DFT results

At the r2SCAN meta-GGA level, Nb3LiO8 in P21/c shows a formation energy per atom of -2.86 eV atom⁻¹.

According to GGA-PBEsol, CuSc2N in P4/mmm has an electron-phonon resistivity at 300 K of 25.1 μΩ-cm.

According to r2SCAN meta-GGA, Li3Sc7Ge4Mo12S42 in P1 has a magnetization M of 0.00 Bohr magnetons per atom.

According to r2SCAN+U, Mg5CuO6 in C2 has a formation energy per atom of -2.66 eV atom⁻¹.